{"compound": "monoclinic HfO2", "space_group": "P21/c", "system": "In on Hf's site, charge +1, spin 1, about C1 symmetry, nucleus: Hf with 7 O at 2.07 to 2.19 Å, 3.7 Å from the atom with the most spin", "method": "DD-PBE0 on HSE06 geometries", "remark": "a lower, rearranged state exists; the isotropic part lacks core polarization", "A_iso(¹⁷⁷Hf) [MHz]": -10.9, "¹⁷⁷Hf dipolar HFC A_dip (A∥ = A_iso + 2A_dip) [MHz]": 0.36}